Calculated properties

Formula & Symmetry & System & Functional & Remark & Result \\
\hline
Ti5TaAl2C4 & P3m1 & - & revTPSS & - & density of states N(E) averaged over approximately E$_F$ ± 0.4 eV 0.326 states/eV per atom \\
TaNbVN3 & P3m1 & at 6 GPa & revPBE & - & density of states N(E) averaged over approximately E$_F$ ± 0.4 eV 0.293 states/eV per atom \\
Ru$_{11}$Rh & Amm2, no. 38 & ε$_{biax}$ = +2.4% in the (010) plane & r²SCAN & - & density of states N(E) averaged over approximately E$_F$ ± 0.4 eV 0.864 states/eV per atom; average in-plane stress (σ$_{xx}$ + σ$_{yy}$)/2 (tensile > 0) 15.27 GPa \\
V$_6$CN$_5$ & P2/m, no. 10 & - & SCAN & - & density of states N(E) averaged over approximately E$_F$ ± 0.4 eV 0.753 states/eV per atom \\
Ta10Ge3Si3 & Fmm2 & +1% uniaxial strain along [001] & PBE & - & density of states N(E) averaged over approximately E$_F$ ± 0.4 eV 0.506 states/eV per atom; E(ε) − E(0) 1.503 meV/atom; uniaxial stress (tension positive) 3.050 GPa \\
In$_6$PAs$_2$Sb$_3$ & Cm, no. 8 & +1% biaxial strain parallel to (100), zero out-of-plane strain & r²SCAN+rVV10 & - & density of states N(E) averaged over approximately E$_F$ ± 0.4 eV 0.406 states/eV per atom \\
MgAgN & Pnma, no. 62 & uniaxial strain ε = +1.6% along [100] & r²SCAN+rVV10 & - & density of states N(E) averaged over approximately E$_F$ ± 0.4 eV 0.147 states/eV per atom \\
Si$_8$C$_5$Ge$_3$ & Pm, no. 6 & at 5 GPa & TPSS & - & density of states N(E) averaged over approximately E$_F$ ± 0.4 eV 0.181 states/eV per atom \\
LiAg$_2$Al & P4/mmm, no. 123 & ordering with P4/mmm symmetry, 67% of pairs unlike & PBE & doubtful & density of states N(E) averaged over approximately E$_F$ ± 0.4 eV 0.245 states/eV per atom; ΔE vs. Fm$\bar{3}$m order 15.58 meV/atom \\
ReMo3S8 & Pm, no. 6 & ε_biax = +1.6% in the (001) plane & LDA+SOC & - & density of states N(E) averaged over approximately E$_F$ ± 0.4 eV 0.259 states/eV per atom \\
Sr$_2$Cu$_3$InO$_7$ & Pmmm, no. 47 & - & r²SCAN & - & density of states N(E) averaged over approximately E$_F$ ± 0.4 eV 0.208 states/eV per atom \\
Ni$_2$Zn$_3$Si & Fd$\bar{3}$m, no. 227 & at 3 GPa & PBE & doubtful & density of states N(E) averaged over approximately E$_F$ ± 0.4 eV 0.309 states/eV per atom \\
Ir$_4$In$_5$Ga$_3$ & P$\bar{4}$3m, no. 215 & - & AM05 & doubtful & density of states N(E) averaged over approximately E$_F$ ± 0.4 eV 0.465 states/eV per atom \\
IrNi$_7$Si$_8$ & Cm, no. 8 & - & SCAN & - & density of states N(E) averaged over approximately E$_F$ ± 0.4 eV 0.245 states/eV per atom \\
CrTiCN & Cm, no. 8 & - & LDA & - & density of states N(E) averaged over approximately E$_F$ ± 0.4 eV 0.550 states/eV per atom; largest single-site spin moment (m$_{max}$) 1.399 Bohr magnetons \\
Hf3Ni2Si3 & Cmcm & +3.6% biaxial strain in the (100) plane, other dimensions held & PBE & - & density of states N(E) averaged over approximately E$_F$ ± 0.4 eV 0.510 states/eV per atom \\
MgTi$_4$O$_8$ & R$\bar{3}$m, no. 166 & ε$_{biax}$ = +1.6% in the (0001) plane & GFN1-xTB (tight binding) & - & density of states N(E) averaged over approximately E$_F$ ± 0.4 eV 0.718 states/eV per atom \\
Zr$_8$N$_5$ & P$\bar{4}$m2, no. 115 & - & r²SCAN+rVV10 & - & density of states N(E) averaged over approximately E$_F$ ± 0.4 eV 0.469 states/eV per atom \\
KAgO & R3m & - & PBE & - & density of states N(E) averaged over approximately E$_F$ ± 0.4 eV 0.315 states/eV per atom \\
PbSi$_5$C$_2$Ge$_4$ & Cm, no. 8 & - & PBE & - & density of states N(E) averaged over approximately E$_F$ ± 0.4 eV 0.077 states/eV per atom \\
Zr$_3$NbN$_4$ & I4/mmm, no. 139 & - & optB88-vdW & - & density of states N(E) averaged over approximately E$_F$ ± 0.4 eV 0.402 states/eV per atom \\
VP$_2$O$_7$ & P2$_1$/c, no. 14 & ε$_{biax}$ = -2.4% in the (001) plane & RPBE & doubtful & density of states N(E) averaged over approximately E$_F$ ± 0.4 eV 0.309 states/eV per atom; spin polarisation near the Fermi level 99.89 % \\
HfWTi$_2$O$_8$ & Pmmm, no. 47 & - & PBEsol & doubtful & density of states N(E) averaged over approximately E$_F$ ± 0.4 eV 0.400 states/eV per atom; spin polarisation near the Fermi level 31.01 % \\
Cu$_2$SnS$_3$ & Cm, no. 8 & - & PBEsol & - & density of states N(E) averaged over approximately E$_F$ ± 0.4 eV 0.353 states/eV per atom \\